First-principles data

We ran r2SCAN+rVV10 on a-Si–Mg–B–O–N (24.7 at.% Si, 8.2 at.% Mg, 6.3 at.% B, 48 at.% O and 12.8 at.% N) (remark: a learned potential made the glass) and found that its bond length (mean) is 1.726 Å and its formation energy per atom is -2.451 eV/atom.